When C diffusion along the coincidence interface of Ir(111) with TiN(001) (matched at 16:11 surface cells, rotated by 4.3°, TiN strained by 3.6% and 0.3%) is calculated with r2SCAN (remark: this method missed its lab check; an idealized interface), the energy of the substitutional C above the most stable state of C there is 1.82 eV and the energy of the interstitial C above the most stable state of C there is 0.00 eV.

When C diffusion along the Σ13 (510)[001] symmetric tilt grain boundary in fcc Cu is calculated with RPBE (remark: the same calculation in r2SCAN missed its lab check), the energy of the substitutional C above the most stable state of C there is 0.63 eV and the energy of the interstitial C above the most stable state of C there is 0.00 eV.

When intragranular diffusion of C in bulk Mo is calculated with RPBE+D4 (remark: the same calculation in r2SCAN missed its lab check), the energy of the substitutional C above the most stable state of C there is 1.55 eV and the energy of the interstitial C above the most stable state of C there is 0.00 eV.